{"formula": "amorphous Y2Si2O7 with one added K atom", "case": "charge state +1, averaged over the lowest-energy site in each cell", "xc": "DFT (r2SCAN)", "remark": "this method missed its lab check; a learned potential made the glass", "minimum interatomic distance to K [angstrom]": 2.51}